Computed values

RPBE gives WNi6Al [P4/mmm] a RPBE ΔE_ads(*H) of -0.55 eV.

RPBE gives the (010) surface of NbGaGe [Cmcm] a RPBE ΔE_ads(*H) of 0.08 eV.

RPBE predicts that the (0 1 0) surface of monoclinic mercury zinc telluride (HgZn2Te3) [Cc, No. 9] (remark: relaxed again to a volume 10% larger than its try's) has a RPBE ΔE_ads(*H) of 1.20 eV.

RPBE predicts that rock-salt TaC(1 0 0) surface [Fm-3m, No. 225] has a RPBE ΔE_ads(*H) of 0.13 eV, a ΔE_OH* (RPBE) of -0.692 eV and a RPBE ΔΔE_ads (H − OH) of 0.83 eV.